O_i near the SiO2/4H-SiC(1-100) interface (0.0 Å into the 4H-SiC from interface 2, bonded to 1 C + 1 Si at charge +1, bonded to 2 Si at charge -2) was studied in r²SCAN (remark: one site in one model; a metastable level in HSE06; its rebonding leaves an atom further out short of a bond; its depth differs with its charge; the same calculation in HSE06 missed its lab check), where its Fermi level above the 4H-SiC VBM at which charge states 0 and -1 have equal formation energy equals 2.37 eV.